Calculated properties

[DFT-r2SCAN] Zn₄RuNi₅ (P4/mmm): magnetisation = 0.061 T, spin polarisation at Fermi level = 3 %
[DFT-r2SCAN] Ru₂InBa₃O₉ (P6₃/mmc): field gradient Vzz (In) = 0.80 ×10²¹ V/m², field gradient's asymmetry (In) = 0.00, quadrupole coupling size (In) = 14.9 MHz, highest NQR line (In) = 2.49 MHz, field gradient Vzz (Ru) = -9.15 ×10²¹ V/m², field gradient's asymmetry (Ru) = 0.00
[DFT-HSE06] nitryl tetranitratoaurate (P2₁/c): calculated least direct gap = 3.79 eV, calculated band gap with spin-orbit coupling = 3.80 eV, calculated least direct gap with spin-orbit coupling = 3.82 eV
[DFT-r2SCAN] SrMg3Zn3 (P63/m): interband ε2 (3 eV) = 7.0, interband ε2 (5 eV) = 2.0
[r2SCAN+rVV10] C₂₂H₂₄N₂O₈ (P1̄): elastic constant (C11) = 23.4 GPa, elastic constant (C12) = 10.3 GPa, elastic constant (C13) = 23.0 GPa, elastic constant (C22) = 14.0 GPa, elastic constant (C23) = 7.6 GPa, elastic constant (C33) = 53.2 GPa
[r2SCAN+rVV10] SnCd₂Cs₂Te₄ (C2/m), Mössbauer hyperfine parameters of 119Sn: isomer shift against CaSnO3 or SnO2 (Sn) = 3.80 mm/s, quadrupole splitting (Sn) = -0.87 mm/s, field gradient Vzz (Sn) = 10.5 ×10²¹ V/m², field gradient's asymmetry (Sn) = 0.02
[r2SCAN+rVV10] Cd₃TeS₂ (Fdd2): gap slope with pressure = 46.0 meV/GPa, calculated gap slope with log volume = -2.52 eV, calculated least direct gap slope with log volume = -2.52 eV, hydrostatic bulk modulus = 54.7 GPa
[DFT-r2SCAN] TbDyP₂O₈ (I4̄m2): electron mass (in the ab plane) = 1.5 m_e, electron mass (along c) = 2.0 m_e
[DFT-r2SCAN] U₂CuNa₂S₆ (C2/c): nearest neighbours (Cu–S) = 2.35 Å, nearest neighbours (U–S) = 2.60 Å, nearest neighbours (Na–S) = 2.81 Å
[DFT-r2SCAN] ScPtIn5 (P4/mmm): mean Bader charge (Sc) = 1.39 e, mean Bader charge (Pt) = -1.32 e, mean Bader charge (In) = -0.02 e
[r2SCAN+rVV10] Sn₃Ag₂Se₈ (C2/m): electrons per atom (filled shells, Ag 4d) = 9.7, band centre from the Fermi level (filled shells, Ag 4d) = -4.01 eV, electrons per atom (filled shells, Sn 5s) = 1.3, band centre from the Fermi level (filled shells, Sn 5s) = -7.81 eV, electrons per atom (filled shells, Sn 5p) = 2.1, electrons per atom (filled shells, Se 4p) = 4.5
[DFT-r2SCAN] MnCr₃ (P4/mmm) (remark: may be wrong, to judge by measurements): Curie temperature = 2570 K, mean field temperature = 3620 K, Curie Weiss temperature = -5840 K, magnon bandwidth = 787 meV
[DFT-r2SCAN] BiInNi₂Ti₂ (I4̄2d): electron effective mass = 0.94 m_e
[r2SCAN+rVV10] C₂H₁₀N₂S₄W (P2₁2₁2₁): field gradient Vzz (W) = 2.84 ×10²¹ V/m², field gradient's asymmetry (W) = 0.03
[DFT-r2SCAN] LaGeSi (Immm): electrons per atom (filled shells, La 5d) = 2.2, band centre from the Fermi level (filled shells, La 5d) = -2.50 eV, electrons per atom (filled shells, La 4f) = 0.2, band centre from the Fermi level (filled shells, La 4f) = -1.41 eV, electrons per atom (filled shells, Ge 4s) = 1.4, band centre from the Fermi level (filled shells, Ge 4s) = -8.72 eV
[DFT-r2SCAN] Sn₅GaMn₆Sc (P6̄m2): mean Bader charge (Sc) = 1.51 e, mean Bader charge (Mn) = 0.24 e, mean Bader charge (Ga) = -0.63 e, mean Bader charge (Sn) = -0.47 e